{"compound": "amorphous SiO₂ after drying, with 1.4 free OH/nm² and exposed, strained Si centers", "system": "C atom (bonded to 3 H and C; 3.6 Å above the adsorbate-free surface's top heavy atom) of intact adsorbed AlEt3, adsorbate coverage of 0.69 per nm²", "method": "PBEsol ΔSCF on r²SCAN+rVV10 geometries", "remark": "not checked against measurements; one small patch, and a learned potential made the glass; the surface is metastable, as it has a lower form; at best metastable, as a reacted form is lower", "core-level C 1s binding-energy shift (relative to C bonded to 3 H and C in gaseous AlEt3) [eV]": -0.84}
{"compound": "W(110) with one threefold-site O atom per two top-layer W atoms (2×1 periodicity)", "system": "C atom (in C2H6N; bonded to 3 H and N; one of 2 alike) of the adsorbed product of the step SiMe3(NMe2) → SiMe3* + NMe2*, adsorbate coverage of 0.88 per nm²", "method": "RPBE ΔSCF on r²SCAN+rVV10 geometries", "remark": "not checked against measurements; the product may have lower forms", "core-level C 1s binding-energy shift (relative to C bonded to 3 H and N in gaseous SiMe3(NMe2), after adding the adsorbate-free surface's work function) [eV]": -1.00}
{"compound": "amorphous Al2O3 with 7.2 F per nm²", "system": "C atom (bonded to 3 H and C; one of 3 alike) of intact adsorbed GaEt3, coverage 0.90 per nm²", "method": "HSE06 ΔSCF on r²SCAN+rVV10 geometries", "remark": "not checked against measurements; one small patch, and a learned potential made the glass; the surface is metastable, as it has a lower form; a bond of the surface opens", "core-level C 1s binding-energy shift (relative to C bonded to 3 H and C in gaseous GaEt3) [eV]": 0.47}
{"compound": "clean NiAl(110) slab", "system": "C atom (in a molecule with no bond to the surface; bonded to 3 H and Pt; one of 3 alike) of intact adsorbed Pt(MeCp)Me3, adsorbate coverage of 1.08 per nm²", "method": "RPBE ΔSCF on r²SCAN+rVV10 geometries", "remark": "not checked against measurements; the hole is probably overscreened in this small cell; a charge-transfer final state, so the main line may lie higher", "core-level C 1s binding-energy shift (relative to C bonded to 3 H and Pt in gaseous Pt(MeCp)Me3, after adding the adsorbate-free surface's work function) [eV]": -0.52}
{"compound": "clean AlN(10-10) slab", "system": "C atom (bonded to 3 H and C; 2.5 Å above the adsorbate-free surface's top heavy atom) of intact adsorbed AlEt3, adsorbate coverage of 1.08 per nm²", "method": "PBEsol ΔSCF on r²SCAN+rVV10 geometries", "remark": "not checked against measurements; partly dissociated, with a bond stretched by over 18%; at best metastable, as a reacted form is lower", "core-level C 1s binding-energy shift (relative to C bonded to 3 H and C in gaseous AlEt3) [eV]": -0.60}
{"compound": "hydroxylated m-HfO₂(-111) slab with 2.3 singly coordinated and 2.3 bridge-bonded OH groups per nm² of surface", "system": "C atom (in C11H19O2; bonded to H and 2 C) of reacted 2,2,6,6-tetramethyl-3,5-heptanedione (enol) (split into C11H19O2 (on Hf) and H (on O)), adsorbate coverage of 0.57 per nm²", "method": "PBEsol ΔSCF on r²SCAN+rVV10 geometries", "remark": "not checked against measurements; other products may be lower", "core-level C 1s binding-energy shift (relative to C bonded to H and 2 C in gaseous Hthd) [eV]": -0.47}
{"compound": "Ru(0001), with a quarter layer of O in hcp hollows (2×2)", "system": "C atom (in C8H20N2Si; bonded to 3 H and C; C-C 1.52 Å) of reacted SiH2(NHtBu)2 (split into C8H20N2Si (on O and Ru) and 2 × H (on Ru)), coverage 0.57 per nm²", "method": "RPBE ΔSCF on r²SCAN+rVV10 geometries", "remark": "not checked against measurements; other products may be lower", "core-level C 1s binding-energy shift (relative to C bonded to 3 H and C in gaseous SiH2(NHtBu)2, after adding the adsorbate-free surface's work function) [eV]": -0.78}
{"compound": "(2×2) phase of fcc-site O on Ir(111) at 1/4 ML coverage", "system": "C atom (bonded to 3 H and Si; one of 3 alike) of intact adsorbed SiMe3(OH), adsorbate coverage of 0.98 per nm²", "method": "PBEsol ΔSCF on r²SCAN+rVV10 geometries", "remark": "not checked against measurements", "core-level C 1s binding-energy shift (relative to C bonded to 3 H and Si in gaseous SiMe3(OH), after adding the adsorbate-free surface's work function) [eV]": -0.46}
{"compound": "GaN(10-10) with one NH₂ adsorbed at each top-layer Ga site and one H at each top-layer N site", "system": "C atom (in C2H6Ga; bonded to 3 H and Ga; one of 2 alike) of the adsorbed product of the step N-H* + GaMe3 → N-GaMe2* + CH4, adsorbate coverage of 1.01 per nm²", "method": "HSE06 ΔSCF on r²SCAN+rVV10 geometries", "remark": "not checked against measurements; the product may have lower forms", "core-level C 1s binding-energy shift (relative to C bonded to 3 H and Ga in gaseous GaMe3) [eV]": -1.59}
{"compound": "bare (110)-oriented molybdenum surface", "system": "C atom (bonded to 3 H and C; C-C 1.51 Å; one of 3 alike) of intact adsorbed Hf(OEt)4, adsorbate coverage of 0.65 per nm²", "method": "PBEsol ΔSCF on r²SCAN+rVV10 geometries", "remark": "not checked against measurements; a charge-transfer final state, so the main line may lie higher", "core-level C 1s binding-energy shift (relative to C bonded to 3 H and C in gaseous Hf(OEt)4, after adding the adsorbate-free surface's work function) [eV]": -0.33}
{"compound": "SiO₂-covered 4H-SiC(1-100)", "system": "C atom (bonded to 1 C at 1.50 Å and 3 Si at 1.92 to 1.98 Å; bonded to the added C; 1.4 Å into the 4H-SiC from the interface) at C on Si's site (charge +1; spin moment 1 μB; 2.3 Å into the 4H-SiC from the interface) in a stack", "method": "HSE06 ΔSCF", "remark": "atoms' shifts narrowly missed their lab check; one small model of the interface; the mean of any spin-split line", "core-level C 1s binding-energy shift (relative to the same atom without the defect) [eV]": 1.55}
{"compound": "pristine (-111) facet of m-ZrO₂", "system": "C atom (bonded to 2 H, C and Ga; C-C 1.53 Å, C-Ga 1.99 Å) of intact adsorbed GaEt3, adsorbate coverage of 0.75 per nm²", "method": "HSE06 ΔSCF on r²SCAN+rVV10 geometries", "remark": "not checked against measurements", "core-level C 1s binding-energy shift (relative to C bonded to 2 H, C and Ga in gaseous GaEt3) [eV]": -1.30}
{"compound": "zinc-blende ZnS(110) with 1 H₂S per top Zn (⅓ dissociated into SH and H)", "system": "C atom (in C5H16NSi, which has no bond to the surface; bonded to 3 H and N; one of 2 alike) of reacted SiMe3(NMe2) (turned into C5H16NSi (with H from the slab, with no bond to the surface)), adsorbate coverage of 0.82 per nm²", "method": "HSE06 ΔSCF on r²SCAN+rVV10 geometries", "remark": "not checked against measurements; the surface is metastable, as it has a lower form; other products may be lower", "core-level C 1s binding-energy shift (relative to C bonded to 3 H and N in gaseous SiMe3(NMe2)) [eV]": 0.61}
{"compound": "m-HfO₂(001) between two Ti₃AlC(001) contacts", "system": "C atom (bonded to 5 Ti at 2.02 to 2.09 Å and 1 Al at 2.07 Å; bonded to the added Al; 2.1 Å into the electrode from the electrode's outer plane) at Al on Ti's site (in the electrode's outer plane) in a stack", "method": "LAK ΔSCF on r²SCAN geometries", "remark": "atoms' shifts narrowly missed their lab check; one small model of the interface; the stack's own moments are left out", "core-level C 1s binding-energy shift (relative to the same atom without the defect) [eV]": 0.07}
{"compound": "F-terminated Si(100)-(2×1) (one F per dimer atom)", "system": "C atom (in C9H17N2Zr; bonded to 3 H and N; one of 4 alike) of reacted ZrCp(NMe2)3 (split into C9H17FN2Zr (with F from the slab, on F) and C2H6N (on Si)), adsorbate coverage of 0.85 per nm²", "method": "PBEsol ΔSCF on r²SCAN+rVV10 geometries", "remark": "not checked against measurements; other products may be lower", "core-level C 1s binding-energy shift (relative to C bonded to 3 H and N in gaseous ZrCp(NMe2)3) [eV]": 0.37}
{"compound": "bare (111)-oriented aluminum surface", "system": "C atom (bonded to 3 H and Al; one of 2 alike) of intact adsorbed AlMe2(OiPr), adsorbate coverage of 0.91 per nm²", "method": "RPBE ΔSCF on r²SCAN+rVV10 geometries", "remark": "not checked against measurements", "core-level C 1s binding-energy shift (relative to C bonded to 3 H and Al in gaseous AlMe2(OiPr), after adding the adsorbate-free surface's work function) [eV]": -2.05}